We ran r2SCAN ΔSCF on r2SCAN+rVV10 geometries on an N atom (in C6H16N, which has no bond to the surface; bonded to H and 3 C; donating an H bond to O) of reacted NEt3 (turned into C6H16N (with H from the slab, with no bond to the surface)) on hydroxylated anatase TiO2(001), with 4.7 terminal OH per nm² (coverage 0.78 per nm²) (remark: not checked against measurements; the real surface's full reconstruction is left out; other products may be lower) and found that its core-level N 1s binding-energy shift (relative to N bonded to 3 C in gaseous NEt3) is 3.04 eV, its initial-state part of the N 1s shift (relative to N bonded to 3 C in gaseous NEt3) is 4.15 eV and its final-state (screening) part of the N 1s shift (relative to N bonded to 3 C in gaseous NEt3) is -1.11 eV. We ran HSE06 ΔSCF on r2SCAN+rVV10 geometries on an N atom (in C8H21N2Si; bonded to H, C and Si, and to Cu of the surface) of reacted SiH2(NHtBu)2 (split into C8H21N2Si (on Cu and O) and OH (with O from the slab, with no bond to the surface)) on bare Cu2O (111) substrate (coverage 0.81 per nm²) (remark: not checked against measurements; another termination may be more stable; the surface is metastable, as it has a lower form; includes a rearrangement of the slab; other products may be lower) and found that its core-level N 1s binding-energy shift (relative to N bonded to H, C and Si in gaseous SiH2(NHtBu)2) is 1.10 eV. When the Mg-N pair (Mg_C–N_C) in cubic diamond (carbon) (charge -1, atom: N with 3 C at 1.48 Å and 1 Mg at 1.81 Å, part of the defect) is calculated with r2SCAN ΔSCF (remark: such values missed their lab check; one k-point can split like atoms by about 0.3 eV), the N 1s BE shift referenced to the nitrogen-on-carbon defect with charge +1 is -3.75 eV, the initial-state term of ΔEB(N 1s) (reference: N on the C site, defect charge +1) is -4.42 eV and the final-state contribution to the N 1s core-level shift relative to N on the C site in charge state +1 is 0.67 eV. When the Mg-Mg pair (Mg_Si–Mg_Si) in beta-trisilicon tetranitride (charge -2, atom: N with 1 N at 1.58 Å, 1 Si at 1.76 Å and 2 Mg at 2.03 to 2.04 Å, 2.0 Å from the defect) is calculated with HSE06 ΔSCF on r2SCAN geometries (remark: such values missed their lab check), the nitrogen 1s core-electron binding energy minus its value at the same site in the defect-free lattice is -0.22 eV and the N 1s BE shift referenced to the mean over N sites in the pristine host is -0.53 eV. When N on S's site next to Ti on Mo's site in 2H-MoS2 [P63/mmc] (2H polytype, at the measured lattice, charge -1, atom: N with 1 Ti at 1.97 Å and 2 Mo at 1.98 Å, part of the defect) is calculated with PBEsol ΔSCF on r2SCAN geometries (remark: such values missed their lab check), the N 1s BE shift referenced to the nitrogen-on-sulfur defect with charge -1 is -0.09 eV. We ran r2SCAN ΔSCF on HSE06 geometries on an N atom (bonded to 3 Si at 1.65 to 1.71 Å; 4.6 Å from the defect's centre; 3.7 Å into the amorphous Si3N4 from the interface at the N face (000-1) of Al0.25Ga0.75N) at an N vacancy (charge -1; 0.8 Å into the Al0.25Ga0.75N from the interface at the N face (000-1) of Al0.25Ga0.75N) in a stack of Si3N4 on the polar faces of Al0.25Ga0.75N (remark: atoms' shifts narrowly missed their lab check; one small model of the interface) and found that its N 1s core-level shift relative to the same atom in the defect-free structure is -0.35 eV. We ran r2SCAN ΔSCF on HSE06 geometries on an N atom (bonded to 1 Si at 1.89 Å and 3 Ga at 1.97 to 1.98 Å; bonded to the added Si; 1.6 Å into the GaN from the interface at the Ga face (0001) of GaN) at a Ga dangling bond (backed by three N) with Si in place of the Ga (charge 0; 0.7 Å into the GaN from the interface at the Ga face (0001) of GaN) in a stack of Al2SiO5 on GaN(0001) (remark: atoms' shifts narrowly missed their lab check; one small model of the interface) and found that its N 1s core-level shift relative to the same atom in the defect-free structure is 0.16 eV. We ran HSE06 ΔSCF on an N atom (bonded to 4 Ga at 1.88 to 2.03 Å; 2.9 Å from the defect's centre; 3.2 Å into the GaN from the interface at the N face (000-1) of GaN) at interstitial H (charge +1; 5.2 Å into the GaN from the interface at the N face (000-1) of GaN) in a stack of Si3N4/GaN structure with polar interfaces (remark: atoms' shifts narrowly missed their lab check; one small model of the interface) and found that its N 1s core-level shift relative to the same atom in the defect-free structure is 0.70 eV. When an N atom (bonded to 1 Al at 1.90 Å and 3 Ga at 1.94 to 1.98 Å; 3.2 Å from the defect's centre; 6.0 Å into the Al0.25Ga0.75N from the interface at the Ga face (0001) of GaN) at an N vacancy (charge +1; 6.1 Å into the Al0.25Ga0.75N from the interface at the Ga face (0001) of GaN) in a stack of pseudomorphic Al0.25Ga0.75N on GaN(0001) is calculated with PBEsol ΔSCF on HSE06 geometries (remark: atoms' shifts narrowly missed their lab check; one small model of the interface; the alloy is an ordered stand-in; includes this model's interface dipole), the ΔEB(N 1s) with respect to the mean EB inside the GaN without the defect is 0.26 eV, the nitrogen 1s chemical shift excluding final-state screening, referred to the average photoemission line inside the GaN without the defect is 0.24 eV and the screening part of ΔBE(N 1s) vs. avg. BE inside defect-free GaN is 0.02 eV. We ran r2SCAN ΔSCF on the Sc-N pair (Sc_Ga–N_i) in GaN (gallium mononitride) (charge -1, atom: N with 1 N at 1.45 Å, 2 Ga at 1.80 to 2.17 Å and 1 Sc at 1.99 Å, part of the defect) (remark: such values missed their lab check) and found that its N 1s binding energy shift with respect to the pristine bulk is -1.03 eV, its initial-state term of ΔEB(N 1s) (defective minus perfect crystal) is -1.31 eV and its final-state term of the N 1s CLS (referenced to the defect-free bulk) is 0.28 eV. We ran HSE06 ΔSCF on r2SCAN geometries on the Hf-Li pair (Hf_Al–Li_Al) in AlN (aluminium nitride) (charge -1, atom: N with 2 Al at 1.83 Å, 1 Hf at 1.96 Å and 1 Li at 2.08 Å, 2.0 Å from the defect) (remark: such values missed their lab check) and found that its N 1s binding energy shift with respect to the pristine bulk is -1.25 eV. We ran HSE06 ΔSCF on r2SCAN+rVV10 geometries on an N atom (bonded to 2 C and Hf, and to Si of the surface; one of 2 alike) of intact adsorbed HfCp(NMe2)3 on bare (100)-oriented silicon surface with asymmetric dimers in a primitive (2×2) pattern (coverage 0.85 per nm²) (remark: not checked against measurements; partly dissociated, with a bond stretched by over 18%) and found that its N 1s core-level shift (CLS) vs. N bonded to 2 C and Hf in gas-phase CpHf(NMe2)3, averaged over 3 such atoms is 1.77 eV. When an N atom (in NO; bonded to O, and to C of the surface) of reacted NO (turned into CH3NO (with CH3 from the slab, on Si)) on a-SiO2 (4.1 Si-CH3/nm²) (coverage 0.69 per nm²) is calculated with PBEsol ΔSCF on r2SCAN+rVV10 geometries (remark: not checked against measurements; one small patch, and a learned potential made the glass; other products may be lower; less sure, as electrons probably drifted into a level that the hole pulls down; about the mean of a spin-split line), the nitrogen 1s core-electron binding energy shift (ΔCEBE) from N bonded to 3 H in gaseous NH3 is 0.18 eV. When an N atom (bonded to 4 Ga at 1.93 to 1.95 Å; 3.1 Å from the defect's centre; 1.4 Å into the GaN from the interface at the Ga face (0001) of GaN) at an N vacancy (charge +1; 3.9 Å into the GaN from the interface at the Ga face (0001) of GaN) in a stack of SiO2 on the polar faces of GaN is calculated with PBEsol ΔSCF on HSE06 geometries (remark: atoms' shifts narrowly missed their lab check; one small model of the interface), the ΔEB(N 1s) with respect to the mean EB inside the GaN without the defect is 0.24 eV, the nitrogen 1s chemical shift excluding final-state screening, referred to the average photoemission line inside the GaN without the defect is 0.28 eV and the screening part of ΔBE(N 1s) vs. avg. BE inside defect-free GaN is -0.04 eV. When the Ba-N pair (Ba_Hf–N_O) in m-hafnium dioxide (charge -1, on the O site with 3 Hf at 2.04 to 2.14 Å, atom: N with 1 O at 1.50 Å, 3 Hf at 2.06 to 2.50 Å and 1 Ba at 2.66 Å, part of the defect) is calculated with PBEsol ΔSCF on r2SCAN geometries (remark: such values missed their lab check), the N 1s BE shift referenced to the nitrogen-on-oxygen defect with charge -1 is 2.47 eV. We ran PBEsol ΔSCF on r2SCAN+rVV10 geometries on an N atom (in C9H24N3Zr; bonded to 2 C and Zr, and to Ti of the surface; one of 2 alike) of the adsorbed product of the step Zr(NEtMe)4 → Zr(NEtMe)3* + NEtMe* on bare TiN (100) substrate (coverage 0.86 per nm²) (remark: not checked against measurements; the product may have lower forms; the hole is probably overscreened in this small cell) and found that its core-level N 1s binding-energy shift (relative to N bonded to 2 C and Zr in gaseous Zr(NEtMe)4, after adding the adsorbate-free surface's work function) is -0.80 eV. When an N atom (in C12H30N4W; bonded to 2 C and W, and to Ta of the surface) of reacted W(NtBu)2(NMe2)2 (split into C10H24N3W (on N and Ta) and C2H6N (on Ta)) on bare cubic TaN(100), distorted (coverage 0.65 per nm²) is calculated with RPBE ΔSCF on r2SCAN+rVV10 geometries (remark: not checked against measurements; the thin slab distorts; the surface is metastable, as it has a lower form; the slab is probably too thin, so it may be 0.4 eV off; other products may be lower), the core-level N 1s binding-energy shift (relative to N bonded to 2 C and W in gaseous W(NtBu)2(NMe2)2, after adding the adsorbate-free surface's work function) is -1.33 eV. We ran PBEsol ΔSCF on r2SCAN+rVV10 geometries on an N atom (bonded to 2 C, and to La of the surface) of intact adsorbed pyridine on hydroxylated hexagonal La2O3(0001), with 10.0 OH per nm² (coverage 0.83 per nm²) (remark: not checked against measurements; one of several forms of this termination; the surface is metastable, as it has a lower form; a little less sure, as it converged slowly) and found that its core-level N 1s binding-energy shift relative to N bonded to 2 C in gaseous pyridine is -0.90 eV. When the N-vacancy pair (N_P–Va_In) in InP (indium monophosphide) (charge -3, atom: N with 3 In at 2.12 Å, part of the defect) is calculated with HSE06 ΔSCF on r2SCAN geometries (remark: such values missed their lab check; one k-point can split like atoms by about 0.3 eV), the N 1s BE shift referenced to the nitrogen-on-phosphorus defect with charge 0 is -1.87 eV. When an N atom (in C11H24N3Zr, which has no bond to the surface; bonded to 2 C and Zr; one of 2 alike) of reacted ZrCp(NMe2)3 (turned into C11H24N3Zr (with H from the slab, with no bond to the surface)) on Ru(0001), with a full layer of H in fcc hollows (coverage 0.99 per nm²) is calculated with r2SCAN ΔSCF on r2SCAN+rVV10 geometries (remark: not checked against measurements; other products may be lower; the hole is probably overscreened in this small cell; a charge-transfer final state, so the main line may lie higher), the core-level N 1s binding-energy shift (relative to N bonded to 2 C and Zr in gaseous ZrCp(NMe2)3, a mean over 3 such atoms, after adding the adsorbate-free surface's work function) is 1.47 eV and the final-state (screening) part of the N 1s shift (relative to N bonded to 2 C and Zr in gaseous ZrCp(NMe2)3, a mean over 3 such atoms, after adding the adsorbate-free surface's work function) is -1.23 eV. When an N atom (in C6H18N3Ti; bonded to 2 C and Ti, and to Cu of the surface) of the adsorbed product of the step Ti(NMe2)4 → Ti(NMe2)3* + NMe2* on bare Cu(100) (coverage 0.99 per nm²) is calculated with RPBE ΔSCF on r2SCAN+rVV10 geometries (remark: not checked against measurements; the product may have lower forms), the N 1s binding energy shift with respect to N bound to 2 C and one Ti in gas-phase TDMAT (work function of the adsorbate-free surface added) is 0.13 eV. When an N atom (bonded to 2 C and Al; accepting an H bond from O; one of 3 alike) of intact adsorbed Al(NMe2)3 on hydroxylated α-Al2O3(0001) termination with 15.3 μ-OH/nm² (coverage 0.73 per nm²) is calculated with PBEsol ΔSCF on r2SCAN+rVV10 geometries (remark: not checked against measurements), the N 1s BE shift referenced to N with 2 C and one Al as bonded neighbours in Al(NMe2)3 vapour is -1.71 eV. When Al on B's site next to B on N's site in h-BN [P63/mmc] (at the measured lattice, charge +2, atom: N with 4 B at 1.54 to 1.63 Å, 1.6 Å from the defect) is calculated with HSE06 ΔSCF on r2SCAN geometries (remark: such values missed their lab check), the N 1s binding energy shift with respect to the pristine bulk is 3.19 eV.